Calculations on TiTaMo2 (Fm-3m) with PET-MAD-S 1.6 (machine-learned potential) yield a longitudinal speed of sound in a polycrystal of 4.717 km/s, a transverse speed of sound in a polycrystal of 2.111 km/s and an elastic Debye temperature of 278.8 K.